Computed values

formula  system  functional  r$_{min}$(In–As), charge state q = 0 [Å]  displacement of In from the lattice site in charge state 0 [Å]
zinc-blende AlAs  In-on-Al substitution (In$_{Al}$)  DFT-HSE06  2.58  0.04